First-principles data

| Crystal | Symmetry | System | measured | Theory | Remark | Result |
|---|---|---|---|---|---|---|
| L12 MnNi₃ | - | (111) face, 4.1 Å thin film | - | MEAM (force field) | - | surface energy σ 1.6 J m⁻² |
| Pb₂MoWO₈ | I4̄, tetragonal | - | - | PBE0@PBE | - | calculated E_g 4.9 eV |
| La2Mg5Cd3 | C222 | - | - | WC | - | density of states within about 0.4 eV of the Fermi energy 0.729 states/eV per atom |
| CdTeMoO6 | P-421m | - | band gap = 3.59 eV (tetragonal) | r2SCAN+rVV10 | - | calculated E_g 3.4 eV |
| AlTaO₄ | C2/m, monoclinic | (110) face, 3.6 Å thin film | - | DFT (LDA) | doubtful: it includes the strain energy of another functional's geometry | surface energy σ 1.1 J m⁻² |
| ordered InAs₀.₂₅P₀.₇₅ | Cm, monoclinic | - | - | optB86b-vdW | doubtful: it includes the strain energy of another functional's geometry | ΔE_f -0.2 eV atom⁻¹ |
| Cd₂Be₃S₄Te | Cm, monoclinic | As incorporated on the S sublattice (As_S) (site 1 of 4), substitution level 1/12 | - | DFT-PBE | - | a-axis length 6.507 Å; lattice parameter b 3.756 Å; lattice constant c 16.75 Å; average bond length at the dopant site (4 nearest neighbors) 2.244 Å; atomic volume change ΔΩ/Ω_0 0.099 % |
| AlGaAs2 | P3m1 | - | - | PBE+D3(BJ) | - | calculated E_g (direct) 0.877 eV |
| Na₂S₃ | Cmc2₁, orthorhombic | - | - | DFT (LDA) | doubtful | average electron effective mass 0.52 m_e |
| WS₂ | P6₃/mmc, hexagonal | P incorporated on the S sublattice (P_S), substitution level 1/16 | - | PBE+D3(BJ) | doubtful: the k-mesh, or the interpolation on it, may be too coarse | a-axis length 3.165 Å; lattice constant c 11.95 Å; average bond length at the dopant site (3 nearest neighbors) 2.418 Å; atomic volume change ΔΩ/Ω_0 -0.876 % |
| CaCd3 | Pm-3m | (111) surface, 5.3 Å film | - | DFT-PBEsol | - | surface energy σ 0.6 J m⁻² |
| Tl2ScAlF8 | I4/mmm | - | - | GW (G₀W₀@PBEsol) | - | calculated E_g 6.9 eV |
| AlVC₂ | P6₃mc, hexagonal | - | - | DFT-HSE06 | - | calculated E_g (direct) 1.442 eV |
| oP10-FeB₄ | - | (010) face, 5.3 Å thin film | - | DFT-PBEsol | doubtful | work function 5.9 eV |
| β-LiAl | Fd3̄m, cubic | (110) face, 11.2 Å thin film | - | WC | doubtful: it includes the strain energy of another functional's geometry | surface energy σ 0.8 J m⁻² |
| Si₂N₂O | Cmc2₁, orthorhombic | (110) face, 14.1 Å thin film | - | DFT-PBEsol | - | calculated E_g (direct) 3.906 eV |